Computed values

gas-phase EI fragmentation pathway MgH(NiPr2) + e⁻ → [MgH]⁺ + NiPr2 + 2e⁻
functional: B2GP-PLYP-D3(BJ)//ωB97X-D3(BJ)
remark: not checked against measurements
thermochemical threshold at 0 K: 10.09 eV

gas-phase dissociative electron attachment e⁻ + ZnMe2(SMe2) → ZnMe(SMe2)⁻ (as loosely held pieces) + CH3
functional: CCSD(T)//ωB97X-D3(BJ)
remark: not checked against measurements
thermochemical threshold at 0 K: 2.35 eV

gas-phase dissociative electron attachment e⁻ + NbHEt4 → NbEt4 + H⁻
functional: ωB97M-V//ωB97X-D3(BJ)
remark: not checked against measurements
thermochemical threshold at 0 K: 1.51 eV

the gas-phase dissociative electron attachment e⁻ + Ru(CO)(tBu-dad) → Ru(CO)⁻ + tBu-dad, tBu-dad: 1,4-di-tert-butyl-1,4-diazabutadiene
functional: ωB97M-V//ωB97X-D3(BJ)
remark: not checked against measurements; a ground state's spin is unsure
thermochemical threshold at 0 K: 1.53 eV

gas-phase dissociative electron attachment e⁻ + GeF(hmds) → Ge(hmds)⁻ + F, hmds: bis(trimethylsilyl)amido
functional: PBE0-D3(BJ)//ωB97X-D3(BJ)
remark: not checked against measurements
thermochemical threshold at 0 K: 4.52 eV

gas-phase dissociative electron attachment e⁻ + AsMe2(OtBu) → AsMe2 + OtBu⁻
functional: r2SCAN-D4//ωB97X-D3(BJ)
remark: not checked against measurements
thermochemical threshold at 0 K: 1.20 eV

gas-phase dissociative ionization e⁻ + MnCp(CO)(PF3) → MnCp(CO) + PF3⁺ + 2 e⁻
functional: r2SCAN-D4//ωB97X-D3(BJ)
remark: not checked against measurements; a ground state's spin is unsure
thermochemical threshold at 0 K: 12.40 eV

gas-phase dissociative electron attachment e⁻ + BMe2(NHtBu) → BMe(NHtBu) + CH3⁻
functional: CCSD(T)//ωB97X-D3(BJ)
remark: not checked against measurements
thermochemical threshold at 0 K: 4.23 eV

gas-phase ion-pair formation e⁻ + MoO2(NMe2)2 → MoO2(NMe2)⁻ + NMe2⁺ (rearranged) + e⁻
functional: PBE0-D3(BJ)//ωB97X-D3(BJ)
remark: not checked against measurements
thermochemical threshold at 0 K: 7.78 eV

the gas-phase dissociative ionization e⁻ + TaCl4(OH) → TaCl3(OH)⁺ + Cl + 2 e⁻
functional: CCSD(T)//ωB97X-D3(BJ)
remark: not checked against measurements
thermochemical threshold at 0 K: 10.51 eV

the gas-phase dissociative electron attachment e⁻ + SeMePh → SePh⁻ + CH3
functional: r2SCAN-D4//ωB97X-D3(BJ)
remark: not checked against measurements
thermochemical threshold at 0 K: 0.11 eV

the gas-phase dissociative electron attachment e⁻ + SiCl(OMe)3 → Si(OMe)3⁻ + Cl
functional: CCSD(T)//ωB97X-D3(BJ)
remark: not checked against measurements
thermochemical threshold at 0 K: 3.75 eV

gas-phase dissociative ionization e⁻ + Si(OMe)3(dmae) → Si(OMe)2(dmae)⁺ + OCH3 + 2 e⁻, dmae: 2-dimethylaminoethoxo
functional: B2GP-PLYP-D3(BJ)//ωB97X-D3(BJ)
remark: not checked against measurements
thermochemical threshold at 0 K: 8.91 eV

gas-phase dissociative ionization e⁻ + ZnEt2(OH2) → ZnEt(OH2)⁺ + C2H5 + 2 e⁻
functional: CCSD(T)//ωB97X-D3(BJ)
remark: not checked against measurements
thermochemical threshold at 0 K: 8.42 eV

gas-phase EI fragmentation pathway Cr(C6H6)(CO)2 + e⁻ → [Cr(CO)2]⁺ + C6H6 + 2e⁻
functional: B2GP-PLYP-D3(BJ)//ωB97X-D3(BJ)
remark: not checked against measurements; a ground state's spin is unsure; spin-contaminated
thermochemical threshold at 0 K: 7.46 eV

gas-phase dissociative ionization e⁻ + AlMe2(NC4H8) → AlMe2 + NC4H8⁺ (rearranged) + 2 e⁻, ligand: pyrrolidino
functional: CCSD(T)//ωB97X-D3(BJ)
remark: not checked against measurements
thermochemical threshold at 0 K: 9.34 eV

the gas-phase dissociative ionization e⁻ + Co(OAc)3 → Co(OAc)2⁺ + OAc + 2 e⁻
functional: ωB97M-V//ωB97X-D3(BJ)
remark: not checked against measurements; far from the other functionals
thermochemical threshold at 0 K: 11.07 eV

gas-phase dissociative electron attachment e⁻ + BMe2Ph → BMe2⁻ + Ph
functional: PBE0-D3(BJ)//ωB97X-D3(BJ)
remark: not checked against measurements
thermochemical threshold at 0 K: 4.93 eV

the gas-phase dissociative electron attachment e⁻ + TeMe(NHtBu) → Te(NHtBu) + CH3⁻
functional: ωB97M-V//ωB97X-D3(BJ)
remark: not checked against measurements
thermochemical threshold at 0 K: 2.09 eV

the gas-phase dissociative ionization e⁻ + TaCl4(NHMe) → TaCl4⁺ + NHMe + 2 e⁻
functional: CCSD(T)//ωB97X-D3(BJ)
remark: not checked against measurements
thermochemical threshold at 0 K: 10.66 eV

gas-phase dissociative ionization e⁻ + W(CO)4(NCMe) → W(CO)4 + MeCN⁺ + 2 e⁻, NCMe: acetonitrile
functional: B2GP-PLYP-D3(BJ)//ωB97X-D3(BJ)
remark: not checked against measurements
thermochemical threshold at 0 K: 13.73 eV

gas-phase dissociative electron attachment e⁻ + Ge(OEt)2 → Ge(OEt)⁻ + OEt
functional: CCSD(T)//ωB97X-D3(BJ)
remark: not checked against measurements; a structure keeps a stray imaginary mode
thermochemical threshold at 0 K: 3.36 eV

dissociative electron capture by ScCl2(NiPr2) in the gas phase giving ScCl2 + NiPr2⁻
functional: ωB97M-V//ωB97X-D3(BJ)
remark: not checked against measurements
thermochemical threshold at 0 K: 3.21 eV

the gas-phase ion-pair formation e⁻ + Cr(C2H4)(CO)4 → Cr(CO)4⁻ + C2H4⁺ + e⁻
functional: ωB97M-V//ωB97X-D3(BJ)
remark: not checked against measurements
thermochemical threshold at 0 K: 10.05 eV

the gas-phase dissociative electron attachment e⁻ + YCl3(PMe3) → YCl2(PMe3) + Cl⁻
functional: PBE0-D3(BJ)//ωB97X-D3(BJ)
remark: not checked against measurements
thermochemical threshold at 0 K: 2.20 eV

gas-phase ion-pair formation e⁻ + Y(NEtMe)2(OH) → Y(NEtMe)(OH)⁻ + NEtMe⁺ (rearranged) + e⁻
functional: B2GP-PLYP-D3(BJ)//ωB97X-D3(BJ)
remark: not checked against measurements
thermochemical threshold at 0 K: 8.01 eV

dissociative ionization of gas-phase WCl4(NH2) by electron impact to give WCl3(NH2)⁺ + Cl + 2e⁻
functional: CCSD(T)//ωB97X-D3(BJ)
remark: not checked against measurements
thermochemical threshold at 0 K: 10.70 eV

gas-phase ion-pair formation e⁻ + SeMe(OSiMe3) → Se(OSiMe3)⁻ + CH3⁺ + e⁻
functional: PBE0-D3(BJ)//ωB97X-D3(BJ)
remark: not checked against measurements
thermochemical threshold at 0 K: 10.60 eV

gas-phase ion-pair formation e⁻ + AlCl(NMe2) → AlCl⁻ + NMe2⁺ (rearranged) + e⁻
functional: CCSD(T)//ωB97X-D3(BJ)
remark: not checked against measurements
thermochemical threshold at 0 K: 7.52 eV

the gas-phase dissociative ionization e⁻ + Rh(NH2)(chd) → Rh(NH2)⁺ + chd + 2 e⁻, chd: 1,3-cyclohexadiene
functional: CCSD(T)//ωB97X-D3(BJ)
remark: not checked against measurements; a large triples correction
thermochemical threshold at 0 K: 10.85 eV

gas-phase dissociative ionization e⁻ + TiCl3(dmp) → TiCl2(dmp) + Cl⁺ + 2 e⁻, dmp: 3-dimethylaminopropyl
functional: r2SCAN-D4//ωB97X-D3(BJ)
remark: not checked against measurements
thermochemical threshold at 0 K: 16.95 eV

gas-phase dissociative ionization e⁻ + Zr(OMe)4(OMe2) → Zr(OMe)4 + Me2O⁺ + 2 e⁻
functional: B2GP-PLYP-D3(BJ)//ωB97X-D3(BJ)
remark: not checked against measurements
thermochemical threshold at 0 K: 10.30 eV